Formula, Space group, Theory, Calculated bandgap energy [eV]
NbVNi14, P4/mmm, DFT (r2SCAN), 0.00
CuInHfS₄, Imma, hybrid DFT (HSE06), 1.30
NiPtO₂, R3̄m, hybrid DFT (HSE06), 0.00
Cu₂MnI₄, P4̄2m, hybrid DFT (HSE06), 3.25